Calculated properties

According to RPBE, diffusion of the interstitial N along the (114)[1-10] symmetric tilt grain boundary in C11b WSi2 (remark: not checked against measurements) has a segregation energy relative to the same defect in bulk WSi2 (negative = favourable) of -2.10 eV.
According to PBEsol, diffusion of the Si self-interstitial along the coincidence interface of tetragonal WSi2(110) with Si-terminated 3C-SiC(111) (matched at 4:9 surface cells, rotated by 0.2°, SiC strained by -1.7% and -2.5%) (remark: the same calculation in r2SCAN missed its lab check; an idealized interface) has a segregation energy relative to the same defect in bulk WSi2 (negative = favourable) of -3.44 eV.